First-principles data

DFT-r2SCAN gives Mg replacing Al at the Σ = 11 (113)[1-10] symmetrical tilt grain boundary in Cu3Au-type Al3Sc (number of solute atoms per unit GB area = 1.81 nm⁻²) a shortest Mg-Sc contact of 2.89 Å, a shortest Mg-Al contact of 2.93 Å, a Bader charge of the Mg solute of 1.30 e and a GB expansion along the plane normal, referenced to the clean GB of 0.03 Å.